First-principles data

Cu3Ga8Ge4 [C2] was studied in optPBE-vdW (remark: doubtful: it includes the strain energy of another functional's geometry), where its energy of mixing from CuGe4 and CuGa4 in the P3121 structure equals -21.06 meV/atom.

Within PET-OMat-S (machine-learned potential), the (1 0 0) face of MoAl4 [I4/m] (film 9.8 angstroms in thickness) is found to have a surface energy of 1.8 J/m².

Within HISS+SOC, the (100) surface of Hg2Zn3S4Se [I-4m2] (5.9 Å film) is found to have a theoretical smallest direct gap of 2.672 eV.

Si substituting for Pd in L12 TiPd3 [Pm-3m] (1 in 24) was studied in r2SCAN, where its lattice constant a equals 3.892 Å, its mean distance from the doped site to its 12 nearest neighbours equals 2.741 Å and its change in volume per atom equals -0.045 %.

Within r2SCAN, Sb at the Os position in Cs2K2OsO4 [C2/m] (1/4 substitution) is found to have a lattice constant a of 9.410 Å, a lattice constant b of 6.490 Å, a lattice constant c of 6.815 Å, a mean distance from the doped site to its 4 nearest neighbours of 2.009 Å and a change in volume per atom of 2.111 %.

Within HSE06, the (1 0 1) face of Ti4CrGe3 [I4/mcm] (film 4.4 angstroms in thickness) is found to have a work function of 3.9 eV.

Pb at the Ni position in HfNi2Si2 [I4/mmm] (10% Pb doping) was studied in PBEsol, where its density of states within about 0.4 eV of the Fermi level equals 0.413 states/eV per atom.

A neutral Ca monovacancy in Ca2AuCu3Ge4 [P-4m2] (simulation box of 30 atoms) was studied in HSEsol, where its density of states within about 0.4 eV of the Fermi level equals 0.358 states/eV per atom.